Simulation summary

SrIn2S4 (strontium thioindate) (space group Cccm, #66), +1.5% shear deformation between [010] and [100] by DFT-PBE → hole effective mass (harmonic mean over directions) 1.004 m0, E_strained − E_unstrained 0.310 meV/atom, shearing stress 0.246 GPa